{"formula": "AuSn2", "sg": "Fm-3m", "xc": "WC", "density of states N(E) averaged over approximately EF ± 0.2 eV [states/eV per atom]": 0.541, "mean carrier speed at the Fermi energy [10⁵ m/s]": 9.543}
{"formula": "Zn3SeTe2", "sg": "P3m1, #156", "xc": "PET-OMat-S+D3(BJ) (machine-learned potential)", "bulk modulus B0 [GPa]": 52}
{"formula": "Zn2SnGeO6", "sg": "R3, #146", "xc": "mBJ", "remark": "doubtful", "mh* (harmonic average over directions) [m0]": 2.848}
{"formula": "Ba3Ti2SnO9", "sg": "Cmmm, #65", "case": "-2% biaxial strain in the (001) plane", "xc": "GGA-PBE", "longest center-to-vertex distance in the O coordination polyhedron [Å]": 2.079, "lattice strain Δd/d0 of the (001) planes [%]": 1.521}
{"formula": "Ta3VO10", "sg": "Pm", "case": "at 10 GPa", "xc": "HSE06 hybrid DFT", "theoretical band gap Eg [eV]": 3.03}
{"formula": "AgAuO", "sg": "P4/mmm, #123", "case": "at 2.5 GPa", "xc": "PET-OMAD-S (machine-learned potential)", "remark": "without LO-TO splitting", "highest Γ-point phonon frequency [cm-1]": 468}
{"formula": "PbSnSSe", "sg": "Amm2, #38", "xc": "GLLB-SC", "theoretical band gap Eg [eV]": 1.39}
{"formula": "Ge5Si", "sg": "P3m1, #156", "case": "+2% biaxial strain in the (0001) plane, other dimensions held", "xc": "GGA-PBEsol", "lowest zone-centre optic mode frequency (negative when imaginary) [cm-1]": 55.27}